formula  space group  method  result
Pb2CeCl8  C2/m  r2SCAN+rVV10 shifted to the HSE06 gap  computed onset energy in excess of the band gap E_g 0.15 eV; direct absorption edge (α = 10 μm⁻¹) 2.90 eV; α_direct at λ = 589 nm 0.00 per μm; ideal solar conversion efficiency of a 0.5 micron thick PV cell without phonon-assisted absorption 10.3 %
NiPd3Cu4  Immm  r2SCAN + SOC  orbital moment μ_L of Ni for spins parallel to the c axis 0.061 Bohr magnetons; Ni orbital moment for magnetization along the a axis 0.061 Bohr magnetons
VNiPt₁₄  P4/mmm  r2SCAN  V-site μ_spin magnitude (incl. SOC) 1.04 Bohr magnetons; Ni-site μ_spin magnitude (incl. SOC) 1.07 Bohr magnetons
AcMgGeCl  R3̄m  r2SCAN+rVV10 shifted to the HSE06 gap  computed onset energy in excess of the band gap E_g 0.22 eV; direct absorption edge (α = 10 μm⁻¹) 2.12 eV; α_direct at λ = 589 nm 8.1 per μm; ideal solar conversion efficiency of a 0.5 micron thick PV cell without phonon-assisted absorption 24.5 %
C₁₃H₈Br₂INO  P1̄  HSE06  computed energy gap 2.79 eV
La₄CoRu₃Si₄  P4̄m2  r2SCAN  minimum cobalt–silicon bond distance d_min 2.40 angstrom; minimum ruthenium–silicon bond distance d_min 2.40 angstrom; minimum lanthanum–cobalt bond distance d_min 3.08 angstrom; minimum lanthanum–ruthenium bond distance d_min 3.08 angstrom
C8H14ClNO  P21  r2SCAN + SOC  bandgap (r2SCAN, SOC included) 4.32 eV
Y₂RuRhAl  Imm2  r2SCAN  imaginary part of the interband dielectric function at 3 eV 18; imaginary part of the interband dielectric function at 5 eV 6.4
CsPO2S  P-1  r2SCAN+rVV10  effective hole mass 20° away from the [101̄] direction 5.2 m0; effective hole mass 19° away from the [011] direction 6.0 m0; effective hole mass 9° away from the [11̄1] direction 12 m0
Mn7Si3O14  P21  r2SCAN+U  hull distance 52 meV per atom; D_calc 4.18 g/cm3
LaAu₁₁Al  C2/m  r2SCAN  mean Bader effective charge Q_B of La 1.82 e; mean Bader effective charge Q_B of Au -0.35 e; mean Bader effective charge Q_B of Al 1.97 e
WMoSeS3  P3m1  r2SCAN+rVV10  hull distance 26 meV per atom; E_coh 5.26 eV per atom; D_calc 6.73 g/cm3; ΔE_f with SOC -0.856 eV per atom
KCuMoCl6  C2/c  r2SCAN+U+rVV10  zz component of the K electric-field-gradient tensor in its principal axis system -1.55 ×10²¹ V/m²; η of the EFG at K 0.06; size of the K NMR quadrupolar coupling C_Q 2.25 MHz; highest nuclear quadrupole resonance frequency of potassium 1.13 MHz; zz component of the Cu electric-field-gradient tensor in its principal axis system -17.5 ×10²¹ V/m²; η of the EFG at Cu 0.00
DyScO₂Se  P2₁/m  r2SCAN  hole effective mass along the b axis 0.31 m0; effective hole mass 8° away from the [101] direction 1.9 m0; effective hole mass 17° away from the [101̄] direction 13 m0
Na₂LiBiBr₆  R3  r2SCAN + SOC  spin splitting ΔE_VB 44 meV; conduction-band spin splitting 49 meV; k-linear conduction-band spin-splitting coefficient 0.25 eV Å
PdPtAgZn  P4mm  r2SCAN  imaginary part of the interband dielectric function at 3 eV 10; imaginary part of the interband dielectric function at 5 eV 4.9
HfZrTiPd₄As₄  Pm  r2SCAN  elastic stiffness C11 169 GPa; elastic stiffness C12 103 GPa; elastic stiffness C13 94.9 GPa; elastic stiffness C22 198 GPa; elastic stiffness C23 118 GPa; elastic stiffness C33 243 GPa
SrYPuO₆  P3̄1c  r2SCAN+U  magnetic moment on the plutonium atom 1.24 Bohr magnetons; magnetic moment on the oxygen atom -0.08 Bohr magnetons
DyPt2Si2  P4/nmm  r2SCAN  unscreened plasma frequency 5.05 eV; RMS Fermi velocity 6.17 ×10⁵ m/s; ρλ 12.3 ×10⁻¹⁶ Ω m²; minimum plasma energy ħω_p 3.99 eV; maximum plasma frequency 5.51 eV; product of resistivity and electron mean free path along the most favourable axis 10.4 ×10⁻¹⁶ Ω m²
NaMg₃(HAsO₄)₂(AsO₄)  C2/c  r2SCAN  hull distance 0.0 meV per atom; E_coh 4.51 eV per atom; D_calc 3.72 g/cm3
Pa2ICl8  C2/m  r2SCAN+rVV10  minimum protactinium–chlorine bond distance d_min 2.49 angstrom; minimum protactinium–iodine bond distance d_min 3.09 angstrom
Li₅ScCl₈  Cmmm  HSE06  computed minimum direct band gap 5.62 eV; computed band gap including spin-orbit coupling 5.51 eV
Co₃Ni₁₂Ir  P4/mmm  HSE06  computed energy gap 0.00 eV
LaCu7Zn5  Imm2  r2SCAN  computed energy gap 0.00 eV
La2Cu4ZnGe3  P-4m2  HSE06  computed energy gap 0.00 eV
USF  P4/nmm  r2SCAN  saturation magnetic polarisation J_s 0.63 T; spin polarisation P(E_F) 79 %
Mn6NiRh  P4/mmm  r2SCAN  Mn–Mn nearest-neighbor distance 2.62 angstrom; minimum manganese–nickel bond distance d_min 2.62 angstrom; minimum manganese–rhodium bond distance d_min 2.69 angstrom
KMgAlSb₂  C2/m  r2SCAN+rVV10  E_form -0.49 eV per atom
TaRu₇  P6̄m2  r2SCAN  mean Bader effective charge Q_B of Ta 1.38 e; mean Bader effective charge Q_B of Ru -0.20 e
Pt₃Sb₂  Ibam  r2SCAN  average Bader volume of Pt 20.0 Å3; average Bader volume of Sb 18.3 Å3
Sr₂Pd₄BiSb₃  P4̄m2  r2SCAN  DOS(E_F) 0.39 per eV per atom
Y₂Zr₂O₅Se₂  I4/mmm  r2SCAN  in-plane electron effective mass m*_ab 0.54 m0